Computed values

r²SCAN on r²SCAN+rVV10 geometries predicts that a free-standing (011) slab of polar orthorhombic (Pca21) ZrO2 with 12 cation layers (polarization along c, 1 OH⁻ adsorbed on the positive surface and 1 H⁺ on the negative surface per 38 Å² cell) (remark: not checked against measurements; the bare film is only metastable) has a ΔE per surface charge pair added by H2O uptake, vs. the bare slab (negative if favorable) of -3.642 eV.
one-shot HSE06 on r²SCAN+rVV10 orbitals and geometries predicts that a free-standing (011) film of 8 cation layers cut from polar orthorhombic (Pca21) HfO2 (polar axis c, with 1 × (O replaced by N on the positive face and H⁺ added on the negative face) per 37 Å² cell) (remark: not checked against measurements; the bare film is only metastable) has a reaction energy ΔEr of the bare film with NH3, releasing H2O, per pair of charges placed on the faces (negative if exothermic) of 0.327 eV.
HSE06 on r²SCAN+rVV10 geometries gives a free-standing (001) slab of polar orthorhombic (Pca21) Hf0.5Zr0.5O2 with 6 cation layers ([001] polar axis, layer-by-layer Hf/Zr ordering, O → 2 Cl exchange on both faces (1 per face per 26 Å²), faces assigned by as-cut polarity) (remark: not checked against measurements; the film left that phase as it relaxed, and what it became depends on the search; rough, as the bare film leaves this phase) a ΔE_rxn per O exchanged for 2 Cl (clean-slab reference, HCl consumed, H2O formed, negative if favored) of -0.605 eV.